When Sb-site Si in cubic Ag1 Cd1 Sb1 (space group F4̄3m) (1 in every 8 substituted) is calculated with DFT-PBEsol (remark: doubtful: it includes the strain energy of another functional's geometry), the substitution energy E_sub is 0.88 eV.

When Al-site Zn in vanadium aluminum carbide MAX phase (1 in every 8 substituted) is calculated with DFT-PBEsol (remark: doubtful: it includes the strain energy of another functional's geometry), the substitution energy E_sub is 0.56 eV.